Calculated properties

trigonal La3P2S in P-3m1, neutral vacant La site (next to 3 P and 3 S), 54-atom supercell, referenced to the pure elements; DFT-PBEsol (remark: doubtful); energy of formation: 4.65 eV
HfZrNb2Si2 in I4mm; DFT (LDA) (remark: doubtful: it includes the strain energy of another functional's geometry); enthalpy of formation: -0.76 eV per atom
trigonal GeI2La2 in P-3m1, isolated sheet, 1L nanosheet; HISS; theoretical electronic band gap: 0.87 eV
cubic PtZr3 in Pm-3n; DFT (r2SCAN); D(E) averaged from about 0.4 eV below to about 0.4 eV above EF: 1.036 states/eV per atom
AsIrSb, slab model of the (001) surface, ~9 Å thick, indexed on the ordered crystal's axes, outermost As replaced by P; DFT-PBEsol; work function: 4.78 eV
(100)-oriented orthorhombic AlAu surface in Pnma, 6.2 Å thick film; DFT (LDA); work function: 4.49 eV
Hf3ZrNb2V2N8 in P1; DFT-PBEsol; atomic volume: 10.7 Å^3/atom
Ba6Mg7 in R-3m; DFT (r2SCAN); length of lattice vector a: 6.814 Å; unit-cell edge length c: 37.95 Å
monoclinic AlAsIn5Sb5 in Cm, neutral vacant Sb site (site 3 of 5), 36-atom supercell, referenced to the pure elements; DFT (r2SCAN) (remark: doubtful); energy of formation: 3.07 eV
MoAs2 in Cmc21, (110) surface, 9.3 Å film; hybrid DFT (HSE06); work function: 4.89 eV
orthorhombic Pd12S2SeTe in Imm2; DFT-PBEsol; theoretical electronic band gap: 0.00 eV
(11-20)-oriented rhombohedral CuPt2Sc4Zn surface in R-3m, 9.2 Å thick film; DFT-PBEsol; D(E) averaged from about 0.2 eV below to about 0.2 eV above EF: 0.876 states/eV per atom
(10-10)-oriented hcp barium surface in P6_3/mmc, 11.3 Å thick film; DFT-PBEsol; work function: 2.46 eV; vs experiment: Ba (Im-3m): work function = 2.5 eV (approximate value, photoelectric)
orthorhombic Be3HgS2Te2 in Cmm2; DFT-PBEsol; enthalpy of formation: -0.44 eV per atom
monoclinic La5S2Se2Tl in Cm; PET-MAD-S 1.6 (machine-learned potential); atomic volume: 28.3 Å^3/atom
Sn5SiGe4 in Cm; SevenNet-0 (machine-learned potential); longitudinal acoustic velocity (polycrystalline average): 3.429 km/s; vt (polycrystal): 1.570 km/s; Debye temperature (elastic): 170.7 K